Simulation summary

formula; case; functional; remark; result
low-density a-InGaZnO4 (ρ = 5.24 g/cm³); "O atom (bonded to 1 Ga and 3 Zn; 2.97 Å from the defect) at interstitial H (charge +1; as a hydroxyl; nearest metals Zn at 2.4 Å, In at 2.6 Å, Zn at 2.6 Å, Zn at 2.8 Å and In at 2.9 Å)"; HSE06 on r²SCAN geometries; "such values missed their lab check; a learned potential made the glass; the sign means little, as η is near 1"; ¹⁷O quadrupole coupling constant (C_Q) -2.63 MHz
a 5-atom Ru cluster on α-cristobalite SiO2(101) with 4.9 F per nm²; lowest heaped or upright form; r²SCAN+rVV10; the program warned about an electronic state; "minimum Ru-Ru interatomic distance in the cluster 2.24 Å; shortest distance to a surface O atom 2.13 Å; total Bader charge of the cluster 0.39 e; ms of the cluster (Hirshfeld, net) 0.1 μB; E_adh (vs. isolated cluster at its as-adsorbed geometry, positive if bound) 2.12 eV"